Compound	Space group	Method	Elastic constant C44 [GPa]	Hill-averaged Poisson ratio	Speed of sound (longitudinal, polycrystalline) [km s⁻¹]	Shear sound speed (polycrystalline) [km s⁻¹]	Debye temperature derived from elastic moduli [K]
Ti4CuAl5	P4/mmm, No. 123	EAM (force field)	31.21	0.345	5.320	2.590	337.9
Co7Pb	I4/mmm, No. 139	EAM (force field)	51.80	0.386	4.556	1.962	277.9